{"formula": "Mg3TiRh4", "sg": "R-3m", "case": "(11-20) surface, 8.7 Å film", "xc": "GGA-PBEsol", "surface energy per unit area [J/m^2]": 1.88}
{"formula": "monoclinic HgN2", "sg": "C2/m, no. 12", "case": "(010) face, 8.7 Å film", "xc": "HSE03", "remark": "doubtful: it includes the strain energy of another functional's geometry", "surface energy per unit area [J/m^2]": -0.02}
{"formula": "tetragonal Sc2Ge", "sg": "P4/nmm, no. 129", "case": "(101) face, 10.6 Å film", "xc": "HSE", "remark": "doubtful: it includes the strain energy of another functional's geometry", "surface energy per unit area [J/m^2]": 1.70}
{"formula": "orthorhombic MnAl2", "sg": "Fddd, no. 70", "case": "(010) face, 3.9 Å film", "xc": "LDA", "remark": "doubtful: it includes the strain energy of another functional's geometry", "surface energy per unit area [J/m^2]": 2.49}
{"formula": "monoclinic MgMnBi2S4Br2", "sg": "C2/m, no. 12", "case": "(110) face, 11.1 Å film", "xc": "r²SCAN", "remark": "not the ground state", "surface energy per unit area [J/m^2]": 0.38}
{"formula": "tetragonal CuHg2BS4", "sg": "I-4, no. 82", "case": "(100) face, 13.6 Å film", "xc": "r2SCAN+rVV10", "surface energy per unit area [J/m^2]": 0.79}
{"formula": "trigonal RuRhCoAl3", "sg": "P3m1, no. 156", "case": "(11-20) face, 4.1 Å film", "xc": "HSE", "remark": "doubtful: it includes the strain energy of another functional's geometry", "surface energy per unit area [J/m^2]": 2.15}
{"formula": "monoclinic Hf2CuGe", "sg": "P2_1/m, no. 11", "case": "(010) face, 7.5 Å film", "xc": "SCAN+rVV10", "remark": "doubtful: it includes the strain energy of another functional's geometry", "surface energy per unit area [J/m^2]": 2.28}
{"formula": "tetragonal CoNi3", "sg": "P4/mmm, no. 123", "case": "(110) face, 6.9 Å film", "xc": "LDA", "remark": "doubtful: it includes the strain energy of another functional's geometry", "surface energy per unit area [J/m^2]": 2.99}
{"formula": "WAg", "sg": "Cmme", "case": "(100) surface, 9.4 Å film", "xc": "r²SCAN", "surface energy per unit area [J/m^2]": 1.97}
{"formula": "cubic Sc2CrH6", "sg": "Fm-3m, no. 225", "case": "(111) face, 11.2 Å film", "xc": "HSE", "surface energy per unit area [J/m^2]": 1.06}
{"formula": "delafossite PdCoO2", "sg": "R-3m", "case": "(11-20) surface, 8.4 Å film", "xc": "GGA-PBEsol", "surface energy per unit area [J/m^2]": 1.71}